Computed values

crystal & space group & system & functional & remark & result \\
\hline
tetragonal palladium germanide (Pd$_{8}$Ge) & #139 & (4 1 1) surface plane & r2SCAN & - & workfunction 4.92 eV \\
monoclinic lead zirconium oxide (PbZrO$_{4}$) & #13 & - & r2SCAN & - & average volume per atom 13.2 A^3/atom \\
tetragonal Nb$_{2}$Tl$_{3}$K$_{8}$O$_{6}$F$_{9}$ & #139 & - & r2SCAN & - & formation energy per atom -2.62 eV atom⁻¹ \\
rhombohedral K$_{6}$H$_{4}$O & #167 & - & r2SCAN+rVV10 & - & magnetization M 0.00 μB/atom \\
hexagonal ordered K$_{0.5}$Na$_{0.5}$F & #194 & - & r2SCAN+rVV10 & - & bulk elastic modulus 45 GPa \\
GaSb5 & Cm & no spin & r2SCAN+rVV10 & - & average volume per atom 29.8 A^3/atom \\
Pd2Pt3Al2 & Ibam & (211) surface & r2SCAN & - & workfunction 4.82 eV \\
orthorhombic GaZn$_{2}$GeSiAs$_{5}$(0 5 1) & #20 & - & r2SCAN+rVV10 & - & specific surface energy 0.90 J/m^2 \\
orthorhombic FeCo$_{2}$ intermetallic & #69 & - & r2SCAN & - & ρ$_{calc}$ 8.57 g/cc; energy relative to competing phases 65 meV per atom; atomisation energy per atom 4.79 eV atom⁻¹; electronic density of states at the Fermi level N(E$_{F}$) 0.77 per eV per atom \\
tetragonal SrIr$_{4}$Zn$_{8}$ intermetallic & #139 & (1 0 0) surface plane & r2SCAN & - & specific surface energy 1.20 J/m^2 \\
YZnAsO & R-3m & - & r2SCAN & - & ρ$_{calc}$ 5.85 g/cc; energy relative to competing phases 10 meV per atom; atomisation energy per atom 4.85 eV atom⁻¹ \\
Rb2Bi4O11 & C2/m & - & r2SCAN & - & formation energy per atom -1.08 eV atom⁻¹ \\
tetragonal ordered Mg$_{0.75}$Zn$_{0.25}$In$_{0.25}$Ga$_{1.75}$Te$_{4}$ & #81 & - & r2SCAN & - & average volume per atom 32.7 A^3/atom \\
tetragonal ZrAu$_{2}$ intermetallic & #139 & - & r2SCAN & - & average volume per atom 18.8 A^3/atom \\
monoclinic ordered Mg$_{2.5}$Zn$_{10.5}$GaSe$_{14}$ & #8 & - & r2SCANh & - & formation energy per atom -0.95 eV atom⁻¹ \\
Cs2KCrF6 & Fm-3m & - & r2SCAN+U & - & ρ$_{calc}$ 4.30 g/cc; energy relative to competing phases -45 meV per atom \\
orthorhombic calcium copper oxide (CaCu$_{2}$O$_{4}$) & #68 & - & r2SCAN & - & average surface energy of the equilibrium crystal shape 0.58 J/m^2; dominant facet family's share of the equilibrium crystal shape (ECS) area 78 %; flatness of the minimum-surface-energy crystal shape 1.57; elongation ratio of the Wulff shape 1.63; formation energy ΔE$_{f}$ for a 5 nm crystallite -1.348 eV atom⁻¹ \\
DyRh2B2 & I4/mmm & - & r2SCAN & - & formation energy per atom -0.76 eV atom⁻¹ \\
monoclinic magnesium vanadium oxide (Mg$_{11}$V$_{10}$O$_{21}$) & #8 & (0 1 1) surface plane & r2SCAN & may be polar & specific surface energy 1.90 J/m^2 \\
tetragonal Al$_{6}$In$_{8}$ZnSiP$_{16}$ & #81 & - & r2SCAN+rVV10 & - & average volume per atom 22.5 A^3/atom \\
monoclinic SnZnLi$_{2}$Se$_{2}$S$_{2}$ & #4 & - & HSE06 & - & calculated smallest direct gap 2.86 eV; bandgap calculated with spin–orbit coupling (SOC) 2.78 eV \\
tetragonal PdAu$_{6}$In intermetallic & #139 & - & r2SCAN & - & magnetization M 0.00 μB/atom \\
orthorhombic radium beryllium arsenide (RaBe$_{2}$As$_{2}$) & #62 & - & r2SCAN & - & average volume per atom 20.7 A^3/atom \\
HfTa3Ge2C3 & P3m1 & - & r2SCAN+rVV10 & - & magnetization M 0.00 μB/atom \\